According to r2SCAN, Ga3NbO14Si2Sr3 (P321) has a calculated density of 4.63 g/cc, an energy above the convex hull of competing phases of -15 meV atom⁻¹ and a crystal binding energy relative to isolated atoms of 5.91 eV atom⁻¹. Experiment gives it a density of 4.65 g/cm³ (langasite type, single crystal, 298 K).

At the r2SCAN, against HSE06's band edges level, Cu on Zn's site in Zn2Mo3O8 (P63mc) shows a donor ionization energy ΔED from the conduction band edge of 2.13 eV, an ionisation energy of the defect's deepest level with respect to the closer band edge of 1.23 eV, an acceptor ionization energy of 1.70 eV, a defect capture barrier Eb (classical) of 0.93 eV and an acceptor-related photoluminescence band maximum ħω_max of 1.27 eV.

According to r2SCAN, Cr4Si5Zr2 (Ibam) (spin polarisation off) has a calculated density of 5.91 g/cc, a crystal binding energy relative to isolated atoms of 4.87 eV atom⁻¹ and an electronic density of states at the Fermi level N(EF) of 0.594 per eV per atom.

At the r2SCAN+rVV10 level, O3Rb2Ti (Cmcm) shows a B0 of 61 GPa.

At the r2SCAN+rVV10 level, CaGa(HPO4)(PO4)·2H2O (P2_1) shows a total magnetic moment per atom of 0.00 μB per atom.

According to r2SCAN, Hf5Sn3(10-10) surface (P6_3/mcm) has an E_vac − EF of 4.36 eV.

At the r2SCAN level, CuGa7Pr2 (P4mm) shows a volume per atom of 19.3 Å^3/atom.

At the r2SCAN level, As4ReTa4 (I4/m) shows a shear modulus μ of 83 GPa and a Young's modulus of 209 GPa.

According to r2SCAN, a neutral Cu monovacancy in AgCu4Pr (F-43m) (remark: 4f moments left out) has a vacancy-induced Δμ_tot of 0.00 μB.

At the r2SCAN level, Cu2HgS3SeSn (Cm) shows a calculated density of 5.84 g/cc, an energy above the convex hull of competing phases of 27 meV atom⁻¹ and a crystal binding energy relative to isolated atoms of 3.22 eV atom⁻¹.

At the r2SCAN level, Hf3O32Sr24Tc (Pm-3m) shows a volume per atom of 17.2 Å^3/atom.

According to HSE06, MgO5Pb2 (Cmcm) has a total magnetic moment per atom of 0.00 μB per atom.

According to r2SCAN, the (103) surface of LaIn5 (Immm) has a specific surface energy of 0.56 J/m^2.

According to LDA, Al5O12Sc3 (Ia-3d) has a formation energy of -3.57 eV atom⁻¹.

At the r2SCAN+rVV10 level, Ge7Sc3(131) surface (Cmmm) shows an E_vac − EF of 4.06 eV.

According to r2SCAN, the (0001) surface of BaPtTeO6 (P312) (remark: may be polar) has a specific surface energy of 1.82 J/m^2.